{"formula": "diamond cubic Si", "case": "Au–C complex (Au_Si–C_i), total magnetic moment 2 μB for q = +1 and 1 μB for q = 0", "xc": "HSE06 + one-dimensional multiphonon theory", "remark": "the same atoms are lower as another defect; the spin is unsure; from an extrapolated curve; such values missed their lab check badly, and real capture can be far faster", "direct multiphonon hole capture cross-section at 300 K, charge state 0 [cm²]": 4.5e-14, "direct multiphonon hole capture cross-section at 150 K, charge state 0 [cm²]": 7.4e-14, "direct multiphonon hole capture cross-section at 450 K, charge state 0 [cm²]": 3.2e-14, "C_p (300 K, direct multiphonon capture, defect charge q = 0 before capture) [cm³/s]": 6.9e-07, "E_a of the hole-capture cross-section σ_p(T) around 300 K (initial charge state q = 0) [eV]": -0.02}